Computed values

With PBEsol on HSE06 geometries, we obtain for Ag on In's site in bixbyite In2O3 (space group Ia-3) (charge -1, spin 1/2, on the In site with 6 O at a mean 2.19 Å, about C2 symmetry, nucleus: In with 6 O at 2.15 to 2.19 Å, 3.75 Å from the atom with the most spin, mean of 2 alike) an e²Qq/h of ¹¹⁵In of 158 MHz and a spin-up minus spin-down electron count in the atom's Voronoi cell of 0.002 electrons.